First-principles data

crystal & space group & functional & result \\
\hline
Mg$_{24}$Sr$_5$ & I$\bar{4}$3m & DFT (r2SCAN) & nearest-neighbour spacing d(Mg–Mg) 2.97 Å; first-neighbor distance r(Sr–Mg) 3.39 Å \\
CoFe$_3$As$_8$ & P2/m & DFT (r2SCAN) & first-neighbor distance r(Fe–As) 2.34 Å; first-neighbor distance r(Co–As) 2.38 Å \\
AcIn$_2$TlBr$_6$ & R3 & r²SCAN+rVV10 & first-neighbor distance r(Ac–Br) 3.04 Å; first-neighbor distance r(In–Br) 3.10 Å; first-neighbor distance r(Tl–Br) 3.24 Å \\
FeMg$_2$Na$_3$O$_6$ & C2/m & r²SCAN+U & first-neighbor distance r(Fe–O) 1.90 Å; first-neighbor distance r(Mg–O) 2.08 Å; first-neighbor distance r(Na–O) 2.30 Å \\
InMnTi$_2$ & P4/mmm & DFT (r2SCAN) & first-neighbor distance r(Ti–Mn) 2.64 Å; first-neighbor distance r(Ti–In) 2.96 Å \\
RaPa(PO4)2 & C2/c & DFT (r2SCAN) & first-neighbor distance r(P–O) 1.53 Å; first-neighbor distance r(Pa–O) 2.32 Å; first-neighbor distance r(Ra–O) 2.86 Å \\
Al$_4$CuRu$_3$ & Pmmm & DFT (r2SCAN) & first-neighbor distance r(Ru–Al) 2.48 Å; first-neighbor distance r(Cu–Al) 2.57 Å \\
Ca6RhAu5 & Immm & DFT (r2SCAN) & first-neighbor distance r(Ca–Rh) 3.03 Å; first-neighbor distance r(Ca–Au) 3.05 Å \\
HfTa3Mn8 & P3m1 & DFT (r2SCAN) & nearest-neighbour spacing d(Mn–Mn) 2.42 Å; first-neighbor distance r(Ta–Mn) 2.86 Å; first-neighbor distance r(Hf–Mn) 2.92 Å \\
C$_{15}$H$_{17}$N$_3$O$_2$ & P2$_1$ & r²SCAN+rVV10 & first-neighbor distance r(C–H) 1.08 Å; first-neighbor distance r(C–O) 1.22 Å; nearest-neighbour spacing d(C–C) 1.33 Å; first-neighbor distance r(C–N) 1.36 Å \\
AuRh$_5$La$_8$ & I$\bar{4}$ & DFT (r2SCAN) & first-neighbor distance r(La–Rh) 2.78 Å; first-neighbor distance r(La–Au) 3.01 Å \\
VFeB & Pmma & DFT (r2SCAN) & nearest-neighbour spacing d(B–B) 1.81 Å; first-neighbor distance r(Fe–B) 2.08 Å; first-neighbor distance r(V–B) 2.23 Å \\
Fe$_9$Ta$_2$Sc & R$\bar{3}$m & DFT (r2SCAN) & nearest-neighbour spacing d(Fe–Fe) 2.39 Å; first-neighbor distance r(Ta–Fe) 2.80 Å; first-neighbor distance r(Sc–Fe) 2.81 Å \\
RhCoS$_4$ & P2$_1$/c & DFT (r2SCAN) & nearest-neighbour spacing d(S–S) 2.10 Å; first-neighbor distance r(Co–S) 2.36 Å; first-neighbor distance r(Rh–S) 2.38 Å \\
Rb3Sn4Cl12 & Im-3 & r²SCAN+rVV10 & first-neighbor distance r(Sn–Cl) 2.72 Å; first-neighbor distance r(Rb–Cl) 3.39 Å \\
In$_2$MgNaCl$_5$ & Cmc2$_1$ & r²SCAN+rVV10 & first-neighbor distance r(Mg–Cl) 2.46 Å; first-neighbor distance r(Na–Cl) 2.65 Å; first-neighbor distance r(In–Cl) 2.84 Å \\
CrFe$_2$Se$_4$ & Cm & DFT (r2SCAN) & first-neighbor distance r(Fe–Se) 2.46 Å; first-neighbor distance r(Cr–Se) 2.50 Å \\
CrBiCa$_2$O$_6$ & P2$_1$/m & r²SCAN+U & first-neighbor distance r(Cr–O) 2.02 Å; first-neighbor distance r(Bi–O) 2.08 Å; first-neighbor distance r(Ca–O) 2.29 Å \\
MgBaO$_2$ & P4/nmm & DFT (r2SCAN) & first-neighbor distance r(Mg–O) 2.03 Å; first-neighbor distance r(Ba–O) 2.64 Å \\
Cu$_6$BiSe$_6$ & Pnma & DFT (r2SCAN) & first-neighbor distance r(Cu–Se) 2.35 Å; first-neighbor distance r(Bi–Se) 2.74 Å \\
AlRu$_5$Sc$_4$ & P4/mmm & DFT (r2SCAN) & first-neighbor distance r(Ru–Al) 2.64 Å; first-neighbor distance r(Sc–Ru) 2.75 Å \\
Cm2(C2O4)3·6H2O & P-1 & r²SCAN+rVV10 & first-neighbor distance r(H–O) 0.97 Å; first-neighbor distance r(C–O) 1.25 Å; shortest Cm–O bond length 2.43 Å \\
Zn$_2$Ge & Fm$\bar{3}$m & DFT (r2SCAN) & first-neighbor distance r(Zn–Ge) 2.58 Å \\
Zn$_8$Au$_5$Rh & I$\bar{4}$ & DFT (r2SCAN) & first-neighbor distance r(Rh–Zn) 2.55 Å; first-neighbor distance r(Au–Zn) 2.62 Å \\